compound & space group & functional & result \\
\hline
ZrFe4As2 & P42/mnm & r2SCAN meta-GGA & field gradient Vzz (As) -1.81 ×10²¹ V/m²; field gradient's asymmetry (As) 0.79; quadrupole coupling size (As) 13.6 MHz; highest NQR line (As) 7.46 MHz \\
Pd8CuBi2 & C2/m & r2SCAN meta-GGA & field gradient Vzz (Cu) -3.26 ×10²¹ V/m²; field gradient's asymmetry (Cu) 0.03; quadrupole coupling size (Cu) 17.3 MHz; highest NQR line (Cu) 8.67 MHz; field gradient Vzz (Bi) -9.50 ×10²¹ V/m²; field gradient's asymmetry (Bi) 0.94 \\